Calculated properties

Within LAK on r2SCAN geometries, an O atom (bonded to 2 In and 2 Zn at 1.97 to 2.31 Å) in amorphous In-Zn oxide (In:Zn = 1:1) (defect-free, quenched sample 5) (remark: such values missed their lab check; a learned potential made the glass; the sign means little, as η is near 1) is found to have a C_Q(¹⁷O) of 2.24 MHz.

Within r2SCAN molecular dynamics, the recoil ejection of AlF2 from the surface of AlN(0001), with three F for every four top Al atoms (kick along the outward normal to the group AlF2 as a whole with ligands that it shared with its neighbours, which has 3 Al-N and 2 F-Al bonds to the surface and whose Al lies 1.69 Å below the highest atom, 1.00 nm² cell at 0 K) (remark: not checked against measurements; the threshold for a recoil of one of its atoms alone could be quite different) is found to have an E_th for recoil ejection of 18.6 eV and a ratio of threshold recoil energy to frozen-atom removal energy of 1.34.

Within DFT-r2SCAN, an O vacancy with added N near the interface of amorphous HfO2 on amorphous InGaZn4O7 (1.8 Å into the amorphous InGaZn4O7 from interface 1) (remark: one site in one model; shallow levels aren't counted; the defect moves or rebonds away from this site; includes a wider rearrangement of the stack; a more oxidized form may be more stable) is found to have an equilibrium charge state for E_F = E_VBM of a-InGaZn4O7 of 5 e.

An O atom (bonded to 1 In, 1 Ga and 1 Zn; to 2 In and 2 Zn without the defect; 2.87 Å from the defect) at interstitial H (charge -1; as a hydroxyl; nearest metals Zn at 2.6 Å, Zn at 2.7 Å, In at 2.7 Å, Ga at 3.0 Å and Zn at 3.2 Å) in amorphous multicomponent oxide with In, Ga and Zn cations in a mole ratio of 2:1:2 was studied in HSE06 on r2SCAN geometries (remark: such values missed their lab check; a learned potential made the glass; it may ionize in a larger cell; metals trap two of the electrons, and in HSE06 such forms are almost never as stable as charge +1; includes a lasting rearrangement of the glass), where its C_Q(¹⁷O) equals 4.70 MHz.

An ordered monolayer of the phosphonic acid C6H6F9O3P (R-PO(OH)2 → RPO3H* + H*, R = 1H,1H,2H,2H-perfluorohexyl, H* on a surface anion) on pristine (110) surface of rutile SnO2 was studied in BEEF-vdW on rev-vdW-DF2 geometries (remark: not checked against measurements; sensitive to the slab's thickness; a small difference, which magnifies errors; at one density or more, a proton has passed between the heads, so the equation gives their average form; at one density or more, protons moved, so the layer isn't quite the equation's product), where its incremental reaction energy per added molecule (2.33 → 3.11 nm⁻², negative if exothermic) equals -1.7 eV.

the vapor-phase ligand metathesis of HfCl4 with BBr3 giving HfBrCl3 and BBr2Cl was studied in PBE0-D3(BJ)//ωB97X-D3(BJ) (remark: not checked against measurements), where its 298 K enthalpy of the transition structure for elementary step 1 of 2 on the singlet PES relative to infinitely separated reactants equals 6.2 kJ mol⁻¹.

Within rev-vdW-DF2, RuCl4(a) → RuCl3(a) + Cl(a) on the Ru(0001) surface with a preadsorbed chlorine density of 5.9 atoms/nm² (cell cross-section 1.02 nm^2) (remark: this method missed its lab check on clean surfaces' barriers; the barrier may be too high, as the path starts above the reactants' lowest state; only an estimate, as no saddle converged) is found to have a change in transition-state energy from the clean surface, with both energies relative to the gas of 3.49 eV.

Within HSE06 on r2SCAN geometries, an O atom (bonded to 4 In; 3.75 Å from the defect) at an O vacancy holding one H (charge -1; as H on metal; the missing O was bonded to 4 In; nearest metals In at 1.7 Å, In at 1.9 Å, In at 2.6 Å, In at 2.6 Å and In at 4.0 Å) in amorphous multicomponent oxide with In, Ga and Zn cations in a mole ratio of 10:1:1 (remark: such values missed their lab check; a learned potential made the glass; it may ionize in a larger cell; metals trap two of the electrons, and in HSE06 such forms are almost never as stable as charge +1) is found to have a C_Q(¹⁷O) of -3.39 MHz.

the (42-63) twin interface in WC-type TaN was studied in PBEsol + Landauer transport (remark: the same calculation in r2SCAN missed its lab check on pure metals' clean boundaries; a lower structure may exist; sensitive to the cell, as the crystal has few channels), where its AR equals 103 fΩ m², its mean electron reflection probability equals 81.6 % and its conductance per area from the Landauer formula equals 0.007962 ×10¹⁵ S/m².

An O atom (bonded to 2 Ga and 1 Zn; 3.75 Å from the defect) at interstitial H (charge -1; as a hydroxyl; nearest metals Ga at 2.5 Å, Zn at 2.5 Å, Zn at 2.5 Å, Zn at 2.6 Å and Ga at 2.7 Å) in a-Ga-Zn-O (cation ratio Ga:Zn = 2:1) was studied in LAK on r2SCAN geometries (remark: such values missed their lab check; a learned potential made the glass; metals trap two of the electrons; includes a lasting rearrangement of the glass), where its C_Q(¹⁷O) equals 4.12 MHz.

Within TASK on r2SCAN geometries, Mo_Ga-substituted α-Ga2O3 (R-3c) at an Mo fraction of 1.56% on the Ga site, 6.5×10²⁰ cm⁻³ (regularly spaced neutral dopants, constrained to the pristine r2SCAN cell, no SO coupling) (remark: not checked against measurements) is found to have a first moment of the majority-spin Mo d-derived conduction-band level, measured from the VBM of 7.02 eV, a bottom of the majority-spin Mo d level in the conduction band, above the valence band edge of 6.87 eV, an E_top − E_VBM of the majority-spin Mo d resonance in the conduction band of 7.26 eV, a majority-spin CB Mo d level occupation of 0.0 % and a percentage of the majority-spin Mo d level in the conduction band residing on Mo of 47 %.

Within binary-encounter-Bethe (BEB) theory on G0W0 levels//ωB97X-D3(BJ), gaseous SF5Cl (name: chloropentafluorosulfur) (remark: not checked against measurements) is found to have a total electron-impact ionization cross section at 200 eV of 9.97 Å², a total electron-impact ionization cross section at 500 eV of 6.50 Å² and a total electron-impact ionization cross section at 1000 eV of 4.11 Å².

AB-type thermal ALD of Pt on the Pt(111) surface (A = Pt(CH3)2(cod), B = H2O2) (doses: 10 Pa for 2 s then 100 Pa for 10 s, with 5 s purges, cod: 1,5-cyclooctadiene) was studied in a mean-field microkinetic model on optB88-vdW//rev-vdW-DF2 (worse than guessing on published processes) (remark: this model missed its lab check; the precursor already loosens a ligand as it lands; the model has no sink for the precursor's carbon, so any that stays limits growth; saturation is unsure, as dense layers rebuild the surface), where its ALD window lower temperature limit, 50–400 °C scan equals 250 °C.

Within DFT-PBEsol, the band of the bend of OH bonded to two Al (mixed with the bend of OH bonded to two Al and Ti; the 2nd highest in wavenumber of 3 such; one mode per cell) at the reacting site after the step O-SiMe3* + TiCl4 → O-TiCl3* + SiMe3Cl (earlier: SiMe3(NMe2) binds at O-H and loses NMe2 as HNMe2) on hydroxylated alpha-Al2O3 (0001) carrying 15.3 × 10¹⁴ bridging OH/cm² (supercell cross-section 1.4 nm²) (remark: not checked against measurements; the product may have lower forms; less sure, as it couples to atoms that were held) is found to have an out-of-plane IR intensity per cell of 24 km/mol.

Within DFT-r2SCAN, P interstitial in a-Ru50Ta50 (geometry-optimized from the largest cavities, site average) (remark: not checked against measurements; a learned potential made the glass) is found to have a dissolution energy relative to bulk P of -1.73 eV and a solution energy at the easiest hop's saddle against bulk P of -0.59 eV.

Ta_Mo in molybdenum phosphide (space group P-6m2) (element-rich limits at μ_i = μ_i(pure element) or where a vacancy formation energy reaches zero, other compounds neglected) was studied in RPBE on r2SCAN geometries (remark: not checked against measurements), where its solution energy of Ta under Mo-rich conditions, relative to bulk Ta equals -0.31 eV and its solution energy of Ta under P-rich conditions, relative to bulk Ta equals -1.56 eV.

SiMeCl3 adsorbed on bare monoclinic ZrO2(-111) (molecular adsorption, coverage 0.75 nm⁻²) was studied in rev-vdW-DF2//r2SCAN+rVV10 (remark: not checked against measurements; at best metastable, as a reacted form is lower in r2SCAN+rVV10), where its electronic adsorption energy ΔE_ads, exothermic negative equals -1.18 eV.

An ordered monolayer of the sulfonic acid C12H26O3S (R-SO3H → RSO3* + ½ H2, R = dodecyl) on (111) face of bare aluminum (4.15 molecules/nm², 2 per cell) was studied in rev-vdW-DF2 (remark: this kind of calculation missed its lab check; such changes were mostly too negative; a thicker slab binds a little more weakly), where its work function change upon coating equals -1.08 eV.

An O atom (of a hydroxyl; neighbours Ga at 2.05 Å (which has 3 O), Zn at 2.08 Å (4 O), Ga at 2.15 Å (5 O); H at 0.967 Å; 0.97 Å from the defect) at interstitial H (charge -1; as a hydroxyl; nearest metals Ga at 2.5 Å, Ga at 2.6 Å, Zn at 2.6 Å, Zn at 2.9 Å and Zn at 3.4 Å) in a-Ga-Zn-O (cation ratio Ga:Zn = 1:1) was studied in HSE06 ΔSCF on r2SCAN geometries (remark: a learned potential made the glass; metals trap two of the electrons; includes a lasting rearrangement of the glass; without the cell's charged background, about 0.2 eV higher per unit of positive charge), where its ΔE_B(O 1s) with respect to the pristine-film O average equals 1.23 eV.

the InP(110)-supported Rh_2 cluster (bare support) (most stable structure found, including reactions with the surface) was studied in HSE06+D3(BJ)//r2SCAN+rVV10 (remark: the same calculation in r2SCAN+rVV10 missed its lab check; an atom lies within the surface; it reacts with the surface, and a lower structure may well be missing), where its cluster binding energy per atom vs. separated adatoms on the surface (positive = bound) equals 0.76 eV.

Within DFT-r2SCAN, a Ge dangling bond (backed by two Si and one Ge) with added OH near the interface of SiO2 on relaxed Si0.25Ge0.75(001) (Si0.25Ge0.75 side of interface 1, d = 0.9 Å) (remark: one site in one model; shallow levels aren't counted; a lower structure may be missing) is found to have a q (E_VBM ≤ E_F ≤ E_CBM, Si0.25Ge0.75) of 0.00 e.

The etch step (*Si)2(*SiH)SiF + HF(g) → (*Si)(*SiH)SiF2 + *SiH (HF breaking the Si-Si back bond; doped with P; P in place of a subsurface Si, two bonds from the site) on hydrogen-passivated Si(100)-2×1 surface with one hydrogen atom on each dimer atom (supercell cross-section 1.18 nm²) was studied in HSE06-D3(BJ)//r2SCAN+rVV10 (remark: a state is metallic, and so sensitive to the k-mesh; its electronic state is in doubt; its k-points omit Γ, so the gap may be too wide), where its theoretical initial thin-slab band gap including surface states equals 0.00 eV and its theoretical band gap of the thin slab at the transition state, including surface states equals 0.00 eV.

An In atom (bonded to 5 O; to 6 O without the defect; 2.67 Å from the defect) at an O vacancy (charge +2; the missing O was bonded to 2 In, 1 Ga and 1 Zn; nearest metals In at 2.1 Å, Zn at 2.3 Å, Ga at 2.5 Å, In at 2.7 Å and In at 3.4 Å) in amorphous In-Ga-Zn oxide (In:Ga:Zn = 4:2:3) was studied in DFT-r2SCAN (remark: not checked against measurements; a learned potential made the glass; without the cell's charged background, about 0.2 eV higher per unit of positive charge; with the core hole its sign may differ), where its ΔE_B(In 1s, initial state) with respect to the pristine-film In average equals -0.01 eV and its initial-state ΔBE(In 1s) vs. the same atom without the defect equals 0.06 eV.

the Si–N bond-breaking reaction between OH⁻ and a cluster mimicking silicon nitride (SiF3-NHSiH3) under aqueous conditions (explicit solvation by 2 further H2O, 1 mol dm⁻³ etchant, by an associative mechanism) was studied in r2SCAN-D4/SMD//B3LYP-D4 (remark: this method missed its lab check; the change with temperature is unreliable; ωB97M-V's Si-N barriers are far below those from measured etch rates), where its log10 k (Eyring, per bond, k in s⁻¹, 80 °C, 1 M etchant) equals 5.5.

the gas-phase protolysis of dicarbonyl(cyclopentadienyl)rhodium(I) with CH3SH to Rh(CH3S)(CO)2 + CpH was studied in PBE0-D3(BJ)//ωB97X-D3(BJ) (remark: the same calculation in ωB97M-V missed its lab check on transition metals' reaction enthalpies), where its reaction enthalpy ΔH_r (298 K) equals 99.6 kJ mol⁻¹.

Within transition-state theory on HSE06-D3(BJ)//r2SCAN+rVV10, the etch step (*O)2Si(CH3)2 + H2O(g) → (*O)2Si(CH3)(OH) + CH4(g) (H2O replacing CH3) on amorphous SiO2 with 4.1 Si-CH3 per nm² (at the Si that starts bonded to O at 1.64, O at 1.65, C at 1.84 and C at 1.85 Å, whose 1.85 Å bond breaks, 1.45 nm² cell) (remark: r2SCAN+rVV10 missed its lab check on barriers; may include the release of crowding strain; one patch of a glass that a learned potential made; one site of one small amorphous model) is found to have a base-10 logarithm of the first-order rate constant in s⁻¹ for reaction of the adsorbed reactant at 25 °C of -27.1, a base-10 logarithm of the first-order rate constant in s⁻¹ for reaction of the adsorbed reactant at 250 °C of -10.7 and a base-10 logarithm of the first-order rate constant in s⁻¹ for reaction of the adsorbed reactant at 600 °C of -2.1.

An O atom (neighbours Ga at 1.82 Å (which has 4 O), In at 2.10 Å (4 O), In at 2.14 Å (5 O); 2.39 Å from the defect) at an O vacancy (charge 0; the missing O was bonded to 2 In and 1 Ga; nearest metals Ga at 1.6 Å, In at 1.8 Å, In at 2.5 Å, In at 3.3 Å and In at 3.5 Å) in amorphous multicomponent oxide with In, Ga and Zn cations in a mole ratio of 4:1:1 was studied in DFT-r2SCAN (remark: such values missed their lab check; a learned potential made the glass), where its C_Q(¹⁷O) equals 4.80 MHz and its asymmetry parameter η of the electric field gradient tensor equals 0.48.

Within r2SCAN+rVV10//rev-vdW-DF2, CNH(ads) on Ni2Al3(10-11) with Al termination (remark: the same calculation in rev-vdW-DF2 missed its lab check) is found to have an E_f [CH4(g)/NH3(g)/H2(g) reference] of 1.52 eV.

A Ga atom (bonded to 4 O at 1.81 to 1.96 Å) in a-Ga-Zn-O (cation ratio Ga:Zn = 5:1) (pristine, quenched model 5) was studied in r2SCAN with semicore states (remark: such values missed their lab check; a learned potential made the glass), where its ⁷¹Ga quadrupole coupling constant (C_Q) equals -21.1 MHz.

Re migration by the interstitial mechanism in Pd2Si (space group P-62m) was studied in DFT-r2SCAN, where its net atomic charge of Re from Bader analysis, lowest-energy state equals -0.36 e, its μ(Re) in the lowest-energy state equals 0 μ_B, its relaxation volume in the lowest-energy state equals 19.3 Å³, its shortest Re-Si distance in the lowest-energy state equals 2.39 Å and its shortest Re-Pd distance in the lowest-energy state equals 2.87 Å.

gaseous Pd(OH)(dmap) (name: (1-dimethylamino-2-propoxo)(hydroxo)palladium) was studied in ωB97X-D3(BJ), where its distance from central Pd to ligand O equals 1.955 Å, its Pd–N separation equals 2.023 Å, its min ∠N-Pd-O equals 86 degrees, its largest N–Pd–O bond angle equals 98 degrees and its bond angle ∠(O–Pd–O) equals 175 degrees.

Within r2SCAN on HSE06 geometries, a F_O-F_O pair in hafnon (hafnium silicate) (charge +1, spin 1/2, about C2 symmetry, nucleus: O with 1 Si at 1.63 Å and 2 Hf at 2.12 to 2.26 Å, 3.49 Å from the atom with the most spin, mean of 2 alike) (remark: this charge is never the stable one; in a test radical the isotropic part was over 25% off the all-electron value) is found to have a ¹⁷O hyperfine coupling (A_xx + A_yy + A_zz)/3 of -1.39 MHz and an axial component of the ¹⁷O hyperfine tensor, (A∥ − A_iso)/2 of -0.60 MHz.